DFT results

rev-vdW-DF2 predicts that an adatom of Cl on free-standing monolayer ZrNCl (β) (remark: such values missed their lab check) has a transition level ε(0/−) measured from the VBM of 1.61 eV, a transition level ε(0/−) measured down from the CBM of 0.30 eV and a vacuum-referenced (0/-1) charge transition level of -5.26 eV. B3LYP-D4/C-PCM with no outer waters predicts that [Fe(C3H4N2)2(H2O)4]²⁺(aq) (octahedral, quintet, ligand bound by 2 ring N, protonated at ring N ×2; ligand, in any protonation state: imidazole) has a shortest bond length from Fe to the ligand's ring N of 2.117 Å, a longest bond length from Fe to the ligand's ring N of 2.129 Å, a shortest Fe–Ow bond distance of 2.199 Å and a d_max(Fe–OH2) of 2.213 Å. HSE06 on r²SCAN geometries gives an O atom (bonded to 3 Ga; 3.29 Å from the defect) at interstitial H (charge +1; as a hydroxyl; nearest metals Ga at 2.3 Å, Ga at 2.4 Å, Ga at 2.5 Å, Ga at 2.6 Å and Ga at 3.4 Å) in amorphous Ga-Zn-O with Ga:Zn = 5:1 (remark: such values missed their lab check; a learned potential made the glass; includes a lasting rearrangement of the glass) a ¹⁷O QCC (C_Q) of 6.86 MHz. HSE06 hybrid DFT gives a substitutional Be impurity at the Al site in α-aluminium oxide (charge 0, spin 1/2, about C1 symmetry, nucleus: Be with 3 O at 1.59 to 1.61 Å, part of the defect, 2.74 Å from the atom with the most spin) a principal ⁹Be hyperfine coupling smallest in magnitude of -0.52 MHz, a ⁹Be hyperfine eigenvalue with the intermediate magnitude of 0.75 MHz and a principal ⁹Be hyperfine coupling largest in magnitude of 0.83 MHz. r2SCAN meta-GGA gives an O atom (bonded to 3 In; to 3 In and 1 Zn without the defect; 2.60 Å from the defect) at an O vacancy (charge 0; the missing O was bonded to 1 In and 2 Zn; nearest metals In at 1.2 Å, Zn at 1.8 Å, Zn at 1.8 Å, In at 3.4 Å and Zn at 3.5 Å) in amorphous In-Zn-O with In:Zn = 1:1 (remark: not checked against measurements; a learned potential made the glass; with the core hole its sign may differ) an initial-state O 1s core-level shift (CLS) from the mean O binding energy in the defect-free film of -0.22 eV and an initial-state O 1s core-level binding energy shift relative to the same atom in the defect-free structure of -0.28 eV. r2SCAN meta-GGA predicts that N on P's site next to a vacancy of P in zinc-blende InP (F-43m) (charge -1) has a P Bader charge (one atom, 6.3 Å from the defect center) of -0.83 e and an In Bader charge (one atom, 6.9 Å from the defect center) of 0.81 e. HSE06 hybrid DFT gives a substitutional Hg impurity at the Ga site in cubic gallium monoarsenide (lowest formation energy configuration for each q) a formation energy change ΔE_form at the VBM for defect charge -1 and a -1.5% hydrostatic change in cell volume of 66 meV, a formation energy change ΔE_form at the VBM for defect charge -1 and a +1.5% hydrostatic change in cell volume of -65 meV, an E_form(ε_biax = -2%) − E_form(ε_biax = 0), (001) plane, q = -1, EF = EV of 14 meV, an E_form(ε_biax = +2%) − E_form(ε_biax = 0), (001) plane, q = -1, EF = EV of -242 meV, a strain-induced shift in formation energy for charge state q = -1 with EF at the valence band maximum, uniaxial stress along [110], ε = -1% of -36 meV and a strain-induced shift in formation energy for charge state q = -1 with EF at the valence band maximum, uniaxial stress along [110], ε = +1% of -59 meV. LC-ωPBE-D3(BJ)/SMD//B3LYP-D4 predicts that the breaking of the Zr-O bond in a cluster model of ZrO2, ZrF3-OZr(OH)3, on reaction with HF in the aqueous phase (3 additional explicit waters, etchant concentration 1 mol/L, via initial coordination of the entering group to the metal) (remark: this method missed its lab check; includes the metal's uptake of water; the metal may hold too few waters; forms with a further bridge, which can be much lower, were left out) has a Gibbs free energy difference ΔG at 25 °C of transition state 1 (Zr-F formation accompanied by H transfer) with respect to the sum of the isolated reactants of -67.0 kJ mol⁻¹, a G(first intermediate) − G(separated reactants) at 25 °C (intermediate with the bond intact and a new non-water group on the metal) of -133.7 kJ mol⁻¹, a Gibbs free energy of TS2 (2 H transfers) relative to the separated reactants at 25 °C of -74.1 kJ mol⁻¹, a Gibbs free energy change at 25 °C from the separated reactants to the second intermediate, with the bond intact and a new non-water ligand on the metal center of -142.9 kJ mol⁻¹ and a relative Gibbs energy of TS3 (Zr-O scission, 25 °C, separated reactants = 0) of -86.3 kJ mol⁻¹. DD-RSH-CAM gives As at an interstitial site in rock-salt lead monoselenide (Fm-3m, no. 225) (remark: a lower state may be missing; spin-orbit coupling matters here, and is left out; this method missed its lab check) a transition level ε(+/−) measured from the VBM of 0.31 eV and a transition level ε(+/−) measured down from the CBM of 0.23 eV. HSE06 hybrid DFT gives a substitutional Pt impurity at the Ga site in zinc-blende gallium monophosphide (F-43m, no. 216) a closest platinum–phosphorus distance, charge state +1 of 2.29 Å, a magnitude of the Pt displacement from its lattice site for defect charge +1 of 0.19 Å, a closest platinum–phosphorus distance, charge state 0 of 2.31 Å, a magnitude of the Pt displacement from its lattice site for defect charge 0 of 0.15 Å, a closest platinum–phosphorus distance, charge state -1 of 2.30 Å and a magnitude of the Pt displacement from its lattice site for defect charge -1 of 0.18 Å. DFT (PBEsol) gives hcp Ru, (11-21)[1-100] symmetric tilt GB (tensile loading along the GB normal, 0 K, lateral cell constrained, 40 sites, minimum in-plane width 4.7 Å, GBs 13 Å apart) (remark: not checked against measurements) a Δσ_ideal/σ_ideal,bulk with the bulk reference loaded the same way in its primitive cell of -23.8 %. ωB97X-D3(BJ) predicts that gaseous W(PF3)4 (name: tetrakis(trifluorophosphine)tungsten) has a ZPVE of 1.190 eV.